Computed values

formula	system	functional	remark	BE(Zn 2p3/2) relative to E_vac of the surface prior to adsorption (single-line experimental calibration) [eV]
fluorinated wurtzite-phase ZnO(101̄0) carrying 11.9 F/nm²	surface Zn atom (bonded to 2 O and F, and to Cl of the adsorbate; 1.2 Å below the adsorbate-free surface's top heavy atom) beside reacted SiMe3Cl (split into C3H9Si (on F) and Cl (on Zn)), coverage = 0.75/nm2	r2SCAN ΔSCF on r2SCAN+rVV10 geometries	its lab check passed, but had no case like this; the surface is metastable, as it has a lower form; its calibration, in a metal, may not carry over; other products may be lower	1028.16